Simulation summary

Within PBE+D3, LaI2 (lanthanum diiodide) [No. 139] is found to have an electronic DOS in a window of about ±0.2 eV centered on the Fermi energy of 0.394 states/eV per atom and an average electron speed at the Fermi level of 4.416 10⁵ m/s.

IrAl3 [No. 25] was studied in PBE, where its electronic DOS in a window of about ±0.2 eV centered on the Fermi energy equals 0.241 states/eV per atom, its average electron speed at the Fermi level equals 4.902 10⁵ m/s, its Voigt–Reuss–Hill shear modulus equals 41.90 GPa, its modulus of elasticity (Hill average) equals 114.7 GPa, its isotropic Poisson ratio (VRH) equals 0.369 and its polycrystalline longitudinal elastic wave velocity vl equals 5.098 km s⁻¹.

Ag3In [No. 221] (on the lattice of Cd3In) was studied in WC, where its electronic DOS in a window of about ±0.2 eV centered on the Fermi energy equals 0.364 states/eV per atom.

Within PBEsol, rocksalt mercury telluride is found to have an electronic DOS in a window of about ±0.2 eV centered on the Fermi energy of 0.538 states/eV per atom and an average electron speed at the Fermi level of 7.831 10⁵ m/s.